When a Si vacancy with added 2 H (charge 0; 3.0 Å into the 4H-SiC from the interface at the Si face (0001) of 4H-SiC; nearest its centre are H at 0.9 Å, H at 0.9 Å and C at 1.9 Å) in a stack of SiO$_2$ on the basal planes of 4H-SiC is calculated with PBEsol on HSE06 geometries (remark: atoms' shifts narrowly missed their lab check; one small model of the interface), the defect-induced Si 2p XPS binding energy shift in the initial-state approximation, averaged over 2 atoms located 3.1 Å from the center of the defect is -0.09 eV, the initial-state Si 2p core-level shift (CLS) in binding energy due to the defect for a single atom at 3.2 Å from its centre (lower in value of 2 inequivalent sites there) is -0.13 eV, the initial-state contribution to the defect-induced Si 2p binding-energy shift ΔE$_B$ of an individual atom 3.2 Å from the defect center (algebraically higher of 2 distinct shifts at that distance) is -0.07 eV, the defect-induced Si 2p XPS binding energy shift in the initial-state approximation, averaged over 2 atoms located 3.3 Å from the center of the defect is -0.10 eV, the defect-induced Si 2p XPS binding energy shift in the initial-state approximation, averaged over 2 atoms located 3.4 Å from the center of the defect is -0.15 eV and the initial-state C 1s binding energy shift due to the defect, for a single atom 3.4 Å from the defect centre is 0.15 eV.
When C on Si's site with added H (charge 0; spin moment 1 μB; 3.1 Å into the Si0.75Ge0.25 from the Si0.75Ge0.25/SiO2 interface at the channel's upper face; nearest its centre are C at 0.6 Å, H at 0.6 Å and Si at 2.1 Å) in a stack of HfO$_2$/SiO$_2$ gate stack on Si$_{0.75}$Ge$_{0.25}$(001) biaxially strained to Si is calculated with PBEsol on HSE06 geometries (remark: atoms' shifts narrowly missed their lab check; one small model of the interface; the alloy is an ordered stand-in), the change in Si 2p binding energy on introducing the defect (initial-state model, 2-atom average for the lower-valued of 2 kinds of site 3.9 Å from the defect centre) is -0.03 eV, the initial-state contribution to the defect-induced Si 2p binding-energy shift ΔE$_B$ of an individual atom 3.9 Å from the defect center (algebraically higher of 2 distinct shifts at that distance) is 0.10 eV, the defect-induced Si 2p XPS binding energy shift in the initial-state approximation, averaged over 3 atoms located 4.0 Å from the center of the defect is -0.08 eV, the initial-state Si 2p binding energy shift due to the defect, for a single atom 4.2 Å from the defect centre is -0.03 eV and the initial-state Ge 2p binding energy shift due to the defect, for a single atom 4.3 Å from the defect centre is 0.02 eV.
When a Si dangling bond (backed by three Si, a centre of the Pb family) with added F (charge 0; 0.3 Å into the Si0.75Ge0.25 from the interface; nearest its centre are Si at 0.8 Å, F at 0.8 Å and Si at 2.7 Å) in a stack of SiO2 on Si0.75Ge0.25(110) strained to Si is calculated with PBEsol on HSE06 geometries (remark: atoms' shifts narrowly missed their lab check; one small model of the interface), the initial-state Si 2p binding energy shift due to the defect, for a single atom 3.8 Å from the defect centre is 0.02 eV, the initial-state O 1s binding energy shift due to the defect, for a single atom 3.8 Å from the defect centre is -0.10 eV, the initial-state O 1s binding energy shift due to the defect, for a single atom 3.9 Å from the defect centre is -0.06 eV, the defect-induced Si 2p XPS binding energy shift in the initial-state approximation, averaged over 2 atoms located 4.0 Å from the center of the defect is -0.03 eV, the initial-state O 1s binding energy shift due to the defect, for a single atom 4.2 Å from the defect centre is -0.05 eV and the initial-state Si 2p binding energy shift due to the defect, for a single atom 4.2 Å from the defect centre is -0.06 eV.
When a Si dangling bond (backed by two O and one Si) (charge 0; spin moment 1 μB; 1.4 Å into the amorphous SiO2 from the interface; nearest its centre are Si at 0.0 Å, O at 1.6 Å and O at 1.7 Å) in a stack of SiO$_2$ on (111)-oriented Si is calculated with PBEsol on HSE06 geometries (remark: atoms' shifts narrowly missed their lab check; one small model of the interface), the initial-state Si 2p binding energy shift due to the defect, for a single atom 3.9 Å from the defect centre is 0.00 eV and the initial-state O 1s binding energy shift due to the defect, for a single atom 4.0 Å from the defect centre is 0.00 eV.